First-principles data

- CaZnSi2N4 (I-4): WC energy of formation -1.28 eV/atom
- lutetium nickel arsenide (LuNiAs) (P63/mmc): r2SCAN energy of formation -1.09 eV/atom
- lithium magnesium hydride (Li2MgH4) (I4/mmm): r2SCAN energy of formation -0.26 eV/atom
- BaCaS2 (R-3m): RPA@r2SCAN energy of formation -2.47 eV/atom
- WPt2Ni2 (C2/m): LDA (remark: doubtful: it includes the strain energy of another functional's geometry) energy of formation -0.25 eV/atom
- MgTaIr2 (Pmmm): MS-B86bl energy of formation -0.52 eV/atom
- Sr-Mg-Ag compound Sr2MgAg (P4mm): r2SCAN energy of formation -0.09 eV/atom
- calcium zinc oxide (Ca2ZnO3) (Immm): SCAN (remark: doubtful: it includes the strain energy of another functional's geometry) energy of formation -2.64 eV/atom
- zinc tantalate (C2): AM05 (remark: doubtful: it includes the strain energy of another functional's geometry) energy of formation -2.43 eV/atom
- Li2Al2S3Se (C2): r2SCAN energy of formation -1.43 eV/atom
- Lu3RhNi2 (P4/mmm): PBEsol energy of formation -0.59 eV/atom
- lanthanum aluminum germanide (P-6m2): r2SCAN energy of formation -0.79 eV/atom